{"formula": "SiTa₂", "sg": "I4/mcm", "case": "free-standing (110) slab, 1.6 nm thick,, atomic layers: 15, termination: Ta on Si (both faces), unrelaxed first interlayer spacing: 0.75 Å, temperature: 300 K, current direction: [001]", "xc": "PBEsol + non-self-consistent spin-orbit coupling on rescaled r2SCAN geometries", "remark": "not checked against measurements", "ballistic conductance per width [G₀/nm]": 11.1, "ballistic conductance per cross-sectional area [×10¹⁵ S/m²]": 0.541, "ratio to the bulk's ballistic conductance per area": 1.67, "ratio to the bulk's conductivity (at the same constant relaxation time)": 1.21}
{"formula": "AsNb", "sg": "I4₁md", "case": "free-standing (100) slab, 0.69 nm thick,, 4-atomic-layer slab, ordered Cl adsorption on the top side at a coverage of 2.4 × 10¹⁴ atoms/cm², conduction along [001] at 300 K", "xc": "PBEsol + non-self-consistent spin-orbit coupling on rescaled r2SCAN geometries", "remark": "not checked against measurements; a slightly lower magnetic state may exist", "ballistic conductance per width (Fermi level shifted by -0.2 eV) [G₀/nm]": 0.884, "ballistic conductance per width (Fermi level shifted by -0.1 eV) [G₀/nm]": 1.35, "ballistic conductance per width (Fermi level shifted by +0.1 eV) [G₀/nm]": 1.75, "ballistic conductance per width (Fermi level shifted by +0.2 eV) [G₀/nm]": 1.59}
{"formula": "TaN", "sg": "Fm-3m", "case": "free-standing 2.2 nm thick (100) film, 10 atomic layers, 300 K, current along [011]", "xc": "PBEsol + non-self-consistent spin-orbit coupling on rescaled r2SCAN geometries", "remark": "not checked against measurements", "ballistic conductance per width (Fermi level shifted by -0.2 eV) [G₀/nm]": 32.0, "ballistic conductance per width (Fermi level shifted by -0.1 eV) [G₀/nm]": 32.4, "ballistic conductance per width (Fermi level shifted by +0.1 eV) [G₀/nm]": 31.6, "ballistic conductance per width (Fermi level shifted by +0.2 eV) [G₀/nm]": 30.6}
{"formula": "Ru2Al3", "sg": "I4/mmm", "case": "free-standing 0.87 nm thick (110) film, 4 atomic layers, 300 K, current along [1-10]", "xc": "RPBE on rescaled r2SCAN geometries", "remark": "not checked against measurements", "ballistic conductance per width [G₀/nm]": 5.75, "ballistic conductance per cross-sectional area [×10¹⁵ S/m²]": 0.506, "ratio to the bulk's ballistic conductance per area": 1.01, "ratio to the bulk's conductivity (at the same constant relaxation time)": 0.683}
{"formula": "Si₂Ti", "sg": "Fddd", "case": "free-standing (010) slab, 1.24 nm thick,, a < b < c, 18 atomic layers thick, both surfaces Si-terminated and cut 0.72 Å above the next Ti layer, ordered Cl adlayer of 4.9 atoms/nm² on the top surface, transport along [100] at 300 K", "xc": "RPBE on rescaled r2SCAN geometries", "remark": "not checked against measurements", "ballistic conductance per width (Fermi level shifted by -0.2 eV) [G₀/nm]": 8.35, "ballistic conductance per width (Fermi level shifted by -0.1 eV) [G₀/nm]": 7.91, "ballistic conductance per width (Fermi level shifted by +0.1 eV) [G₀/nm]": 6.25, "ballistic conductance per width (Fermi level shifted by +0.2 eV) [G₀/nm]": 6.08}
{"formula": "CW", "sg": "P6̄m2", "case": "free-standing (112̄0) slab, 3.06 nm thick,, conduction along [0001] at 300 K, 21 atomic planes thick", "xc": "RPBE on rescaled r2SCAN geometries", "remark": "not checked against measurements; functionals differ widely on its moments", "ballistic conductance per width [G₀/nm]": 11.8, "ballistic conductance per cross-sectional area [×10¹⁵ S/m²]": 0.297, "ratio to the bulk's ballistic conductance per area": 1.30, "ratio to the bulk's conductivity (at the same constant relaxation time)": 0.942, "share of the ballistic conductance in the majority spin channel [%]": 54}
{"formula": "AlPt", "sg": "P2₁3", "case": "free-standing (100) slab, 4.88 nm thick,, 40 atomic planes, Al/Pt-terminated top and bottom, each cut 0.92 Å above the next Al/Pt plane, 300 K, J ∥ lower-σ in-plane <100> axis", "xc": "r²SCAN", "remark": "not checked against measurements", "ballistic conductance per width (Fermi level shifted by -0.2 eV) [G₀/nm]": 19.2, "ballistic conductance per width (Fermi level shifted by -0.1 eV) [G₀/nm]": 13.0, "ballistic conductance per width (Fermi level shifted by +0.1 eV) [G₀/nm]": 9.72, "ballistic conductance per width (Fermi level shifted by +0.2 eV) [G₀/nm]": 9.73}
{"formula": "Al₃Pd₂", "sg": "P3̄m1", "case": "free-standing (112̄0) slab, 0.63 nm thick,, conduction along [0001] at 300 K, 3 atomic planes thick", "xc": "PBEsol + non-self-consistent spin-orbit coupling on rescaled r2SCAN geometries", "remark": "not checked against measurements", "ballistic conductance per width [G₀/nm]": 5.85, "ballistic conductance per cross-sectional area [×10¹⁵ S/m²]": 0.719, "ratio to the bulk's ballistic conductance per area": 1.60, "ratio to the bulk's conductivity (at the same constant relaxation time)": 1.31}
{"formula": "Al₃Zr", "sg": "I4/mmm", "case": "free-standing (110) slab, 1.27 nm thick,, D0₂₃ structure, 9 atomic layers, Al-terminated on both faces, 300 K, current along [11̄0]", "xc": "PBEsol + non-self-consistent spin-orbit coupling on rescaled r2SCAN geometries", "remark": "not checked against measurements", "ballistic conductance per width (Fermi level shifted by -0.2 eV) [G₀/nm]": 4.79, "ballistic conductance per width (Fermi level shifted by -0.1 eV) [G₀/nm]": 4.34, "ballistic conductance per width (Fermi level shifted by +0.1 eV) [G₀/nm]": 4.26, "ballistic conductance per width (Fermi level shifted by +0.2 eV) [G₀/nm]": 4.49}
{"formula": "MoP", "sg": "P6̄m2", "case": "free-standing (0001) slab, 3.02 nm thick,, 19 atomic layers thick, Mo-terminated top and bottom, top side covered with 5.5 ordered O adatoms per nm², current in the [112̄0] direction at 300 K", "xc": "PBEsol on rescaled r2SCAN geometries", "remark": "not checked against measurements", "ballistic conductance per width (Fermi level shifted by -0.2 eV) [G₀/nm]": 20.5, "ballistic conductance per width (Fermi level shifted by -0.1 eV) [G₀/nm]": 21.7, "ballistic conductance per width (Fermi level shifted by +0.1 eV) [G₀/nm]": 20.7, "ballistic conductance per width (Fermi level shifted by +0.2 eV) [G₀/nm]": 20.0}
{"formula": "NbSi₂", "sg": "P6₂22", "case": "free-standing (101̄1) slab, 1.13 nm thick,, 29 atomic layers, symmetric Si termination, as-cut d12 = 0.67 Å to the subsurface Si layer, T = 300 K, I ∥ [12̄10]", "xc": "RPBE on rescaled r2SCAN geometries", "remark": "not checked against measurements; partly reconstructed from the ideal cut", "ballistic conductance per width (Fermi level shifted by -0.2 eV) [G₀/nm]": 2.36, "ballistic conductance per width (Fermi level shifted by -0.1 eV) [G₀/nm]": 2.06, "ballistic conductance per width (Fermi level shifted by +0.1 eV) [G₀/nm]": 2.75, "ballistic conductance per width (Fermi level shifted by +0.2 eV) [G₀/nm]": 2.78}
{"formula": "Ti", "sg": "P6₃/mmc", "case": "free-standing (0001) slab, 1.39 nm thick,, conduction along [112̄0] at 300 K, 6 atomic planes thick", "xc": "RPBE on rescaled r2SCAN geometries", "remark": "not checked against measurements; functionals differ widely on its moments", "ballistic conductance per width (Fermi level shifted by -0.2 eV) [G₀/nm]": 10.9, "ballistic conductance per width (Fermi level shifted by -0.1 eV) [G₀/nm]": 10.1, "ballistic conductance per width (Fermi level shifted by +0.1 eV) [G₀/nm]": 13.9, "ballistic conductance per width (Fermi level shifted by +0.2 eV) [G₀/nm]": 18.3}